DFT results

crystal & symmetry & method & computed smallest vertical gap relative to the band gap E$_{g}$, both from DD-RSH-CAM [eV] \\
\hline
AgHg2GaS4 & I-42m & DD-RSH-CAM with spin-orbit coupling & 0.00 \\
InAlSe3 & P61 & DD-RSH-CAM with spin-orbit coupling & 0.06 \\
In$_{6}$WO$_{12}$ & R$\bar{3}$, #148 & DD-RSH-CAM with spin-orbit coupling & 0.01 \\
PN$_{5}$S$_{3}$F$_{2}$ & R3m, #160 & DD-RSH-CAM & 0.21 \\